crystal & symmetry & case & theory & a [Å] & length of lattice vector b [Å] & c-axis length [Å] & theoretical density [g/cm³] & ⟨d$_{NN}$⟩ [Å] & d$_{min}$(Cr–first shell) [Å] \\
\hline
CuCo$_2$CrO$_4$ & C2/m, no. 12 & -1% (001) biaxial strain & PBEsol & 11.36 & 2.819 & 4.957 & 6.270 & 1.871 & 1.869 \\